Computed values

* Ga0.967B0.033P (space group P63mc), random alloy: DFT-HSE06 calculated electronic band gap 2.2 eV
* K2NaAlP2 (space group Ibam), (011) surface, ending in P over K, from the bulk band edges: r2SCAN+rVV10 IP 3.9 eV
* cubic dipotassium hexafluoromanganate, (331) surface, top layer a half layer of F, then a half layer of KF, a half layer of Mn, a half layer of KF, 2 F, a half layer of F and KF: r2SCAN+U calculated surface band gap 3.60 eV
* trigonal RbNaZn2P2 (space group P-3m1, #164), Mg-on-Na substitution: DD-RSH-CAM (remark: further charges may be stable) (+1/0) charge transition level above the VBM 1.80 eV, (+1/0) charge transition level below the CBM 0.02 eV
* monoclinic Sr2Ge3O8 (space group C2/m, #12), La-on-Sr substitution, at the chemical potential limit most favorable to the defect: r2SCAN with HSE06 band edges E_form (E_F at midgap) -0.69 eV
* monoclinic Ba2GaSn3 (space group Cm, #8), (001) surface, top layer Sn, then Ba and, on the other side, top layer Ga, then Ba: DFT-r2SCAN mean E_surf 0.47 J m-2, mean surface stress (f_xx + f_yy)/2 (tension positive) 0.8 N/m
* Ca4Si2O7F2 (space group P21/c), interstitial O, in the growth that favours it most: r2SCAN with HSE06 band edges defect formation energy at the valence band maximum (q = +2) 0.93 eV, defect formation energy at the valence band maximum (q = +1) 1.21 eV, defect formation energy at the valence band maximum (q = 0) 2.21 eV, defect formation energy at the valence band maximum (q = -1) 5.43 eV, defect formation energy at the valence band maximum (q = -2) 7.92 eV
* CsCuS4 (space group P212121), F on S's site, site 4a at 0.18 0.9 0.1: r2SCAN+rVV10 with HSE06 band edges (+1/0) charge transition level above the VBM 0.55 eV, (+1/0) charge transition level below the CBM 2.30 eV, (0/-1) charge transition level above the VBM 1.36 eV, (0/-1) charge transition level below the CBM 1.49 eV
* CrNb4S8 (space group P63/mmc), dilute Co solute: DFT-r2SCAN (remark: it replaces Cr) ΔH_sol at saturation 0.07 eV, volume change ΔV 0.5 Å³ per solute atom, solute magnetic moment 2.1 Bohr magnetons
* monoclinic scandium sesquiselenide (space group C2/m, #12), (131) surface, top layer Sc2Se3, then Sc2Se3: DFT-r2SCAN direction-averaged surface stress (tensile positive) 0.9 N/m
* calcite-type ScBO3 (space group R-3c), interstitial H, in the growth that favours it most: r2SCAN with HSE06 band edges E_form (E_F at midgap) 1.26 eV
* orthorhombic perovskite LaTmO3, Ce-on-La substitution: r2SCAN with HSE06 band edges number of unpaired electrons in the +1 charge state 0.00, number of unpaired electrons in the 0 charge state 1, number of unpaired electrons in the -1 charge state 2
* orthorhombic BaCa2Ir (space group Cmcm, #63): r2SCAN+rVV10 interlayer distance in the bulk crystal 6.59 Å, min. interlayer contact length 4.14 Å
* orthorhombic MnOSe (space group Pnma, #62): r2SCAN+rVV10 layer exfoliation energy 22.3 meV/Å², energy of exfoliation 65 meV/atom, single-layer ionisation potential 5.59 eV, single-layer electron affinity 5.34 eV
* hexagonal Zr2N2Se (space group P6_3/mmc, #194), Dy-on-Zr substitution: DFT-HSE06 (remark: 4f levels left out) (0/-1) charge transition level above the VBM 0.01 eV, (0/-1) charge transition level below the CBM 1.14 eV
* triclinic Ba10Cu5O17 (space group P-1, #2): DFT-r2SCAN nearest-neighbour Cu–O distance 1.85 Å, nearest-neighbour Ba–O distance 2.65 Å
* monoclinic hafnium zirconate (space group Pc, #7), Al-on-Hf substitution neighboring a W-on-Hf substitution, alloy with ordered site occupancy: DFT-HSE06 association energy (E_F at midgap, > 0 is attractive) 0.75 eV, association energy (neutral pair from neutral constituents, > 0 is attractive) 2.85 eV
* Ca3Al2Si3O12 garnet, vacant O site, at the chemical potential limit most favorable to the defect: r2SCAN with HSE06 band edges defect formation energy at the valence band maximum (q = +2) -5.22 eV, defect formation energy at the valence band maximum (q = +1) -1.90 eV, defect formation energy at the valence band maximum (q = 0) 1.68 eV, defect formation energy at the valence band maximum (q = -1) 8.48 eV, defect formation energy at the valence band maximum (q = -2) 16.01 eV
* tetragonal MgTi2O4 (space group I4_1/a, #88): r2SCAN+U V/N 11 Å3/atom
* Ba2CaTe3 (space group P-3m1), interstitial H: DFT-HSE06 (+1/-1) charge transition level above the VBM 1.11 eV, (+1/-1) charge transition level below the CBM 1.07 eV
* α-germanium(II) telluride, vacant Ge site: DFT-HSE06 (0/-1) charge transition level above the VBM 0.00 eV, (0/-1) charge transition level below the CBM 0.73 eV, (-1/-2) charge transition level above the VBM 0.00 eV, (-1/-2) charge transition level below the CBM 0.73 eV
* orthorhombic C4H7InO5 (space group Cmcm, #63), (110) surface, top layer H, then 2 H, C, CH, HO2 and C: r2SCAN+rVV10 calculated surface band gap 5.07 eV
* alumotantite (aluminum orthotantalate), vacant O site, 8d site (0.23, 0.19, 0.08), growth conditions most favorable to the defect: r2SCAN with HSE06 band edges (remark: further charges may be stable) E_form (E_F at midgap) -0.33 eV
* α-gadolinium disilicate, (001) surface, top layer O, then O and O: DFT-r2SCAN local magnetic moment of the topmost Gd atoms 6.83 Bohr magnetons